First-principles data

crystal  symmetry  system  method  remark  result
Dy$_2$O$_2$(CN$_2$)  P$\bar{3}$m1, No. 164  (01$\bar{1}$1) facet, outermost layer O, subsurface N  r2SCAN  4f levels left out  occupied surface-state level above the bulk VBM 0.27 eV; mean tensile surface stress (τ$_{11}$ + τ$_{22}$)/2 1.4 N/m
NaPb$_2$IO$_6$(1 0 0) surface  P2$_1$/c, No. 14  outermost layer a half-occupied layer of Na, subsurface O, from the bulk band edges  r2SCAN  -  EA 1.67 eV
Cu2SiSe2.688S0.312  Cc  random alloy  HSE06  -  calculated bandgap energy 1.49 eV
PaP$_2$ (protactinium diphosphide)  P4/nmm, No. 129  (0 0 1) facet, outermost layer P, subsurface Pa  r2SCAN  -  mean tensile surface stress (τ$_{11}$ + τ$_{22}$)/2 3.1 N/m
ε-AuSn$_2$(1 0 0) surface  -  outermost layer Sn, subsurface Sn and Au  r2SCAN  -  mean tensile surface stress (τ$_{11}$ + τ$_{22}$)/2 -0.3 N/m
AgInTe$_2$ (silver indium telluride)  I$\bar{4}$2d, No. 122  substitutional nitrogen on the tellurium site ($\mathrm{N_{Te}}$), in the growth that favours it most  r2SCAN+rVV10 with HSE06 band edges  -  E$_f$(q = 0, E$_F$ = E$_{VBM}$) 3.58 eV; E$_f$(q = -1, E$_F$ = E$_{VBM}$) 3.61 eV
Mg0.622Zn0.378Te  F-43m  random alloy  HSE06  -  calculated bandgap energy 2.81 eV
Ag3F4  R-3m  -  r2SCAN+rVV10  -  NN Ag–F separation 2.20 Å